Calculated properties

AgHgRhF6 in P-31c
functional: r2SCAN
electron effective mass for density of states calculations: 0.69 m0
CB effective density of states at 300 K: 1.5e+19 per cm³
energy separation to the next conduction band: 1.04 eV
hole effective mass: 3.9 m0
density of states effective mass of holes: 7.3 m0
effective density of states in the valence band at 300 K: 4.9e+20 per cm³

Li₅Mn₃Cr₂O₁₀ in P1̄
functional: r2SCAN+U
effective hole mass 21° away from the [101] direction: 6.0 m0
effective hole mass 13° away from the [110] direction: 12 m0
effective hole mass 10° away from the [11̄1̄] direction: 38 m0

Cs₂BaU₂Se₇ in I4/mmm
functional: r2SCAN+rVV10
mean Bader atomic volume of cesium: 40.3 Å^3
mean Bader atomic volume of barium: 29.9 Å^3
mean Bader atomic volume of uranium: 19.3 Å^3
mean Bader atomic volume of selenium: 37.7 Å^3

CaLa₂Mg in Immm
functional: r2SCAN
V/N: 34.9 Å3/atom

Sc₄Mg₃In in I4/mmm
functional: r2SCAN
small-sphere absorption in water over the 400–700 nm range: 22 μm²/μm³
small-sphere absorption in water over the 700–1350 nm range: 5.8 μm²/μm³

BaPtAu₃ in P6₃/mmc
functional: r2SCAN
V/N: 23.2 Å3/atom

NaLaCd₂O₄ in I4/mmm
functional: r2SCAN
per-atom electron population of the occupied La(5d) states: 1.3
DOS-weighted average of E − E_VBM over occupied La 5d states: -2.47 eV
per-atom electron population of the occupied La(4f) states: 0.3
DOS-weighted average of E − E_VBM over occupied La 4f states: -1.09 eV
per-atom electron population of the occupied Cd(4d) states: 9.9
DOS-weighted average of E − E_VBM over occupied Cd 4d states: -6.98 eV

BaSr8In2 in C2/m
functional: r2SCAN
V/N: 48.6 Å3/atom

La₂MgN in R3m
functional: r2SCAN+rVV10
imaginary part of the interband dielectric function at 0.5 eV: 76
imaginary part of the interband dielectric function at 0.75 eV: 49
imaginary part of the interband dielectric function at 1 eV: 31
imaginary part of the interband dielectric function at 1.25 eV: 30
imaginary part of the interband dielectric function at 1.5 eV: 21
imaginary part of the interband dielectric function at 2 eV: 9.6

Rb₂CuZnF₆ in I4/mmm
functional: r2SCAN shifted to the HSE06 gap
ordinary refractive index at 589 nm: 1.54
refractive index for 589 nm light polarised parallel to the c-axis: 1.49

BiCu2InSe4 in I-42m
functional: r2SCAN+rVV10 shifted to the HSE06 gap
calculated absorption onset relative to the band gap: 0.37 eV
absorption threshold for vertical transitions at α = 10 μm⁻¹: 1.90 eV
α at 589 nm (direct transitions only): 16 per μm
ideal solar cell efficiency η (thickness L = 0.5 μm, direct absorption): 21.2 %

BaTiO₃ (barium titanium oxide) in Amm2
functional: r2SCAN
energy separation between the two highest valence bands: 0.02 eV

Rb₃InBi₂ in Ibam
functional: r2SCAN+rVV10
electron effective mass for density of states calculations: 0.095 m0
CB effective density of states at 300 K: 7.3e+17 per cm³
energy separation to the next conduction band: 0.91 eV
hole effective mass: 1.8 m0
density of states effective mass of holes: 3.0 m0
effective density of states in the valence band at 300 K: 1.3e+20 per cm³

Al₂Am₆SiS₁₄ in P3
functional: r2SCAN
ΔE_f: -1.67 eV/atom

IrCuZn in C2/m
functional: r2SCAN
compression modulus: 195 GPa

Cs4PbO4 in P21/c
functional: r2SCAN+rVV10 shifted to the HSE06 gap
index of refraction for b-polarized light (589 nm): 1.91
refractive index at 589 nm in a direction 22° from the a axis: 1.92
RI at 589 nm (44° from the c axis): 1.93